Computed values

Crystal & Space group & Method & Static index of refraction (electronic only) & Optical permittivity ε$_{opt}$ & Refractive index n (λ = 589 nm) & Δn (long-wavelength limit) & Birefringence at 589 nm & Direct-transition absorption onset at α = 1 × 10⁴ cm⁻¹ [eV] \\
\hline
AuBiSSe & R3m, No. 160 & r²SCAN shifted to the HSE06 gap + spin-orbit coupling & 3.24 & 10.5 & 4.19 & 0.223 & 0.354 & 1.49 \\